Computed values

Q: What does PBE give for ordered Hf0.5Zr0.5O2 in Cmmm (remark: doubtful: it includes the strain energy of another functional's geometry)?
A: The energy per atom referenced to the I41/a structure is -9.55 meV per atom.

Task: estimate the r2SCAN result for CaNi2O4 (calcium nickel oxide) in Cmcm (remark: doubtful: it includes the strain energy of another functional's geometry).
Answer: energy per atom referenced to the I41/a structure -35.95 meV per atom